PBEsol predicts that diffusion of tungsten in bulk ruthenium (remark: the same calculation in r2SCAN missed its lab check) has an Em(W_Ru–V_Ru) of 2.52 eV.